First-principles data

Zn(C2H5)(acac) adsorbed on Pt(111), acac: acetylacetonate by rev-vdW-DF2 (remark: this method missed its lab check; a bond is so stretched that an adsorbate may be little more than its pieces; a pose with a barely broken bond is lower; some starts fell apart, so it may be short-lived) → ΔE_ads (negative for stable adsorption) -2.46 eV, formation energy relative to Zn(s), CH4(g), H2O(g) and H2(g) 4.51 eV
amorphous Ga-Zn oxide (Ga:Zn = 1:2), Ga atom (bonded to 4 O; 2.95 Å from the defect) at an O vacancy (charge +2; the missing O was bonded to 1 Ga and 3 Zn; nearest metals Zn at 2.3 Å, Zn at 2.4 Å, Zn at 2.7 Å, Ga at 3.0 Å and Ga at 3.5 Å) by r2SCAN meta-GGA (remark: such values missed their lab check; a learned potential made the glass) → C_Q(⁷¹Ga) 39.1 MHz, quadrupolar asymmetry parameter ηQ 0.42
amorphous In-Ga-Zn-O (In:Ga:Zn = 4:1:1), Ga atom (with a share of the trapped electrons; neighbours O at 1.86, 1.91 and 1.92 Å; nearest metal Zn at 2.41 Å; 1.97 Å from the defect) at an O vacancy (charge 0; the missing O was bonded to 2 In, 1 Ga and 1 Zn; nearest metals Zn at 1.7 Å, Ga at 2.0 Å, In at 2.4 Å, In at 2.6 Å and Ga at 3.2 Å) by LAK on r2SCAN geometries (remark: such values missed their lab check; a learned potential made the glass) → C_Q(⁷¹Ga) -20.4 MHz, quadrupolar asymmetry parameter ηQ 0.60
β-Si3N4(0001) terminated with 6.0 NH2 and 6.0 NH per nm², at an adsorbed HF coverage of 2.7 per nm², reaction HF(g) → HF(surface, split or whole), 1.50 nm² supercell by RPBE//r2SCAN+rVV10 (remark: not checked against measurements) → average reaction energy from 1.3 per nm² to this coverage -0.62 eV
zinc-blende BN, complex formed by magnesium substituting for boron and interstitial hydrogen (Mg(B)–H(i)), charge +1, spin 1/2, about Cs symmetry, nucleus: N with 3 B at 1.52 Å and 1 Mg at 1.86 Å, with the most spin by PBEsol on HSE06 geometries (remark: probably depends on the cell's size; the sign means little, as η is near 1) → CQ(¹⁴N) -1.35 MHz
corundum (Al2O3), complex formed by carbon substituting for oxygen and silicon substituting for aluminum (C(O)–Si(Al)), charge state +1, C1 symmetry by PBEsol at r2SCAN's lattice → interatomic distance d_Si–O from the defect Si, averaged over 3 adjacent O atoms 1.794 Å, bond length r(C–Si) in the defect centre 1.826 Å
uncovered (0001) face of titanium, O atom (in CH3O; bonded to C, and to 3 Ti of the surface) of reacted MeOH (split into CH3O (on Ti) and H (on Ti)), coverage 0.84 × 10¹⁴ cm⁻² by RPBE ΔSCF on r2SCAN+rVV10 geometries (remark: its lab check passed, but had no case like this; other products may be lower) → binding energy of the O 1s photoemission line (zero at the Fermi level, calibrated using one measured line) 532.38 eV
monoclinic HfO2 (space group P21/c), Sn on Hf's site next to Sn on Hf's site, in its lowest form at each charge by HSE06 hybrid DFT (remark: the supercell may bias an open shell's anisotropy; not checked against measurements) → lowest principal value of the force dipole tensor at defect charge q = +1, Fermi level at the top of the valence band (positive when it dilates the crystal) -4.0 eV, intermediate principal value of the force dipole tensor (elastic dipole, positive for dilation of the crystal) in the +1 charge state, EF at the valence band top 2.1 eV, P1 in the +1 charge state for EF = Ev (elastic dipole principal values ordered P1 ≥ P2 ≥ P3, positive for dilatation of the crystal) 6.6 eV
rhombohedral LaAlO3 (space group R-3c), F on O's site next to interstitial H, charge 0, C1 symmetry, atom: the defect's H, with 1 Al, 1 F, 1 O and 2 La as neighbours by r2SCAN meta-GGA → Einstein frequency along the stiffest axis (all other atoms fixed) 1447 cm^-1, middle principal Einstein frequency of the atom with the rest of the lattice held fixed 1368 cm^-1, Einstein wavenumber along the softest principal axis (all other atoms fixed) 1255 cm^-1
Co (space group P63/mmc), free-standing 3.96 nm thick (0001) film, 20 atomic layers, 300 K, current along [11-20], by projection on atomic spheres by GGA-PBEsol → proportion of the total ballistic conductance G_bal in atomic plane 1, counting from the top 5.6 %, proportion of the total ballistic conductance G_bal in atomic plane 2, counting from the top 4.3 %, proportion of the total ballistic conductance G_bal in atomic plane 3, counting from the top 5.5 %, proportion of the total ballistic conductance G_bal in atomic plane 4, counting from the top 4.7 %, proportion of the total ballistic conductance G_bal in atomic plane 5, counting from the top 5.0 %, proportion of the total ballistic conductance G_bal in atomic plane 6, counting from the top 4.8 %
wurtzite AlN (space group P63mc), Hf on Al's site next to a vacancy of Al, charge 0, spin 1, about Cs symmetry by r2SCAN on HSE06 geometries → total spin population on the Al atoms 0.01 electrons, total spin population on the Hf atoms 0.01 electrons, total spin population on the N atoms 1.99 electrons
amorphous oxide of In and Ga in the atomic ratio 2:1, O atom (bonded to 3 In and 1 Ga; 2.94 Å from the defect) at interstitial H (charge +1; as a hydroxyl; nearest metals In at 2.6 Å, In at 2.6 Å, In at 2.8 Å, Ga at 2.8 Å and Ga at 3.0 Å) by HSE06 on r2SCAN geometries (remark: such values missed their lab check; a learned potential made the glass) → oxygen-17 quadrupolar coupling C_Q -2.71 MHz
Mo(C6H6)2 adsorbed on the Cl-precovered (6.1 nm⁻²), Si-terminated (112) surface of tetragonal MoSi2, supercell area of 1.65 nm² by rev-vdW-DF2 (remark: the surface itself rearranges; includes a transfer of charge that depends on the cell, and is probably overstated; the search may have missed a lower arrangement of the layer; may include a further rebuilding of the surface) → longest molybdenum-carbon bond length in the adsorbate 2.29 Å, C-C bond length of the adsorbed species 1.42 Å
Al2O3-on-silicon system with (001) substrate orientation, added F atom (bonded to 1 Si at 1.60 Å; 0.4 Å into the amorphous Al2O3 from the interface) at a Si dangling bond (backed by two Si and one O) with added F (charge 0; 0.2 Å into the Si from the interface) in a stack by r2SCAN ΔSCF on HSE06 geometries (remark: atoms' shifts narrowly missed their lab check; one small model of the interface) → F 1s BE (vs. Si VBM, calibrated to one measured peak) 685.47 eV
Al8SbAs7 (space group F-43m), Ru on Al's site, an ordered alloy, on the 16e site with 3 As + 1 Sb neighbours at a mean 2.49 Å by r2SCAN meta-GGA (remark: the spin is unsure) → unpaired electron number in the q = +1 state 0.0, unpaired electron number in the q = 0 state 1, Ru site-projected magnetic moment inside the PAW augmentation sphere, defect charge 0 0.59 Bohr magnetons
amorphous In-Ga oxide (In:Ga = 1:1), In atom (neighbours O at 2.05, 2.06, 2.08, 2.22 and 2.23 Å; nearest metal In at 3.29 Å; 2.56 Å from the defect) at interstitial H (charge +1; as a hydroxyl; nearest metals Ga at 2.4 Å, In at 2.6 Å, In at 2.6 Å, In at 2.7 Å and In at 2.9 Å) by r2SCAN meta-GGA (remark: not checked against measurements; a learned potential made the glass; without the cell's charged background, about 0.2 eV higher per unit of positive charge; with the core hole its sign may differ) → initial-state contribution to the In 1s binding energy shift from the average over In atoms in the defect-free film 0.13 eV, In 1s binding energy shift in the initial-state approximation, relative to the same atom without the defect 0.43 eV
diamond-cubic Ge (space group Fd-3m), C on Ge's site next to S on Ge's site, net spin 1 μB at charge +1 and 0 μB at charge 0 by DD-r2SCAN → total mass-weighted distortion ΔQ (+1/0) 1.33 amu^½ Å, peak atomic displacement for the +1/0 charge-state pair 0.06 Å
Si(100)-(2×1):Br with one Br per dimer Si atom, one impact of a neutral 25 eV Kr atom, normal incidence, impact parameter 0.93 Å to Br (2.1 Å above the top) and 0.70 Å to Si (at the top), slab at 0 K, at the instant of peak force on the projectile by r2SCAN molecular dynamics (remark: one trajectory, not a mean) → force F exerted on the projectile 28.4 eV/Å, distance between the projectile and the nearest Br atom 1.87 Å, signed depth of the projectile from the uppermost host atom (positive downward) -3.44 Å, E_kin of the projectile 10.42 eV
amorphous In-Ga-Zn-O (In:Ga:Zn = 1:3:6), Zn atom (with a share of the trapped electrons; neighbours O at 1.85, 1.85 and 1.99 Å; nearest metal Ga at 2.83 Å; 2.65 Å from the defect) at an O vacancy (charge 0; the missing O was bonded to 4 Zn; nearest metals Zn at 1.6 Å, Zn at 1.8 Å, Zn at 1.9 Å, Zn at 2.6 Å and Ga at 3.5 Å) by LAK on r2SCAN geometries (remark: such values missed their lab check; a learned potential made the glass) → ⁶⁷Zn quadrupole coupling constant (C_Q) 49.7 MHz, quadrupolar asymmetry parameter ηQ 0.81
titanium interstitial in hydrogenated silicon nitride glass (SiN:H), 20 at.% hydrogen, charge state +1, EF at midgap, averaged over the lowest-energy site of each cell by HSE06 on r2SCAN geometries (remark: not checked against measurements; the glass is a bond-switching model) → incorporation energy relative to an isolated Ti atom -5.08 eV
uncovered (110) face of tantalum, C atom (in C2H6N; bonded to 3 H and N; one of 2 alike) of the adsorbed product of the step Ti(NMe2)4 → Ti(NMe2)3* + NMe2*, coverage 0.81 × 10¹⁴ cm⁻² by PBEsol ΔSCF on r2SCAN+rVV10 geometries (remark: its lab check passed, but had no case like this; the product may have lower forms) → binding energy of the C 1s photoemission line (zero at the Fermi level, calibrated using one measured line) 285.39 eV
short-circuited Rh(111)/Hf0.5Zr0.5O2(111)/Rh(111) capacitor with the film in the ferroelectric Pca2_1 phase, 6 cation planes thick, ordered alloy, fcc Rh strained to fit the film, abrupt single-domain model, polarization counted from cubic fluorite, with 1/2 O removed and 1/2 F added for each outermost cation at its top interface, at the top electrode by TASK on r2SCAN+rVV10 geometries (remark: the same calculation in r2SCAN+rVV10 missed its lab check; includes any change in the interface's bonding) → change in electron barrier height on polarisation reversal (pointing away from the electrode minus towards it) -0.27 eV
non-crystalline Si2N2O, reaction Si-N + HCl → Si-Cl + H-N of one molecule with one Si-N bond, via the lowest-energy TS located among the bonds studied by r2SCAN+rVV10 (remark: barely checked against measurements; a learned potential made the glass; probably about 0.2 eV too low, to judge by coupled cluster on molecules; the molecule may have easier ways to react; the attacked bond doesn't fully break) → ETS − E(lowest state of the molecule beside the bond) 0.11 eV
uncovered (100) face of copper, C atom (bonded to 3 H and Si; one of 3 alike) of intact adsorbed SiMe3(NMe2), coverage 0.99 × 10¹⁴ cm⁻² by r2SCAN+rVV10 → distance from C to its nearest bonded H neighbour 1.09 Å, d_max(C–H) 1.10 Å, d_C-Si 1.86 Å, z − z(top heavy atom of the adsorbate-free surface) 3.3 Å
NH2 adsorbed on Ru(0001) precovered with 2.9 CH2CHCH2 per nm², 1.02 nm² cell by rev-vdW-DF2 → d_min(N–Ru), adsorbate N to surface Ru 2.12 Å, intra-adsorbate N–H bond length 1.02 Å
polar orthorhombic (Pca21) HfO2 with Y on 6.25% of the cation sites and compensating vacancies on 1.56% of the O sites, with the dopants filling adjacent cation planes in turn, normal to the polar phase's b axis, stress-free, Hf30Y2O63 cell, single domain, axis 1 the long one and 3 along the polarization as counted from fluorite by HSE06 hybrid DFT (remark: not checked against measurements) → piezoelectric modulus e33 -1.40 C/m2, piezoelectric modulus e31 -1.84 C/m2, piezoelectric modulus e32 -1.48 C/m2, piezoelectric modulus e15 -0.31 C/m2, piezoelectric modulus e24 0.49 C/m2
hydrogen transfer to the surface (SiH3CH3* → SiH2CH3* + H*) on Si-terminated C54-TiSi2(111) with an initial Br adatom density of 8.8 nm⁻², supercell area of 1.36 nm² by RPBE//rev-vdW-DF2 (remark: the layer has a lower arrangement that the search missed; the surface itself rearranges; the search may have missed a lower arrangement of the layer; may include a further rebuilding of the surface; the layer is metastable; it binds differently on the clean surface; the clean surface's value is doubtful) → ETS(covered) − ETS(clean), both relative to the gas phase 1.54 eV
(101) face of alpha-cristobalite SiO2 carrying 4.9 hydroxyls per square nanometre as single silanols, Zr atom (in Cl2Zr; bonded to 2 Cl, and to 2 O of the surface) of the adsorbed product of the step O-H* + O-ZrCl3* → (O)2ZrCl2* + HCl (earlier: ZrCl4 binds at O-H and loses Cl as HCl), coverage 0.61 × 10¹⁴ cm⁻² by PBEsol ΔSCF on r2SCAN+rVV10 geometries (remark: its lab check passed, but had no case like this; its calibration, in a metal, may not carry over; the product may have lower forms; less sure for a transition metal in a compound) → Zr 3d5/2 core-level binding energy (CLBE, from the surface's pre-adsorption vacuum level, aligned to one measured peak) 188.11 eV
W substituting for Al at the Σ11 (113)[1-10] symmetric tilt grain boundary in L12 Al3Sc, most stable site, one solute atom per 1.11 nm² by r2SCAN meta-GGA → minimum W-Al distance from the solute 2.81 Å, minimum W-Sc distance from the solute 2.89 Å, Bader charge of solute W -1.81 e, Voronoi cell volume of the W solute 17.2 Å3
CCHCHCHCO_ads on rhodium (100) by rev-vdW-DF2 (remark: this method missed its lab check) → formation energy (gas-phase references: CH4, H2O, H2) 4.73 eV
Pt2Si (space group I4/mmm), freestanding nanowire (growth direction [100], diameter 0.63 nm), 8 atoms per unit cell, composition Pt5Si3, T = 300 K, transport along the wire axis by r2SCAN meta-GGA (remark: not checked against measurements; partly reconstructed from the ideal cut; gapped, so only thermal carriers conduct and the value is very unsure) → ballistic Landauer conductance 1.18 G₀, conductance per unit cross-section in the ballistic limit 0.291 ×10¹⁵ S/m², ballistic conductance per unit area relative to bulk 0.586, σ/σ_bulk (same constant τ) 0.372
beta-Ga2O3 (space group C2/m), Ti on Ga's site, on the Ga site with 6 O neighbours at a mean 2.00 Å, net spin 0 μB at charge +1 and 1 μB at charge 0 by DD-r2SCAN → total mass-weighted distortion ΔQ (+1/0) 1.57 amu^½ Å, peak atomic displacement for the +1/0 charge-state pair 0.12 Å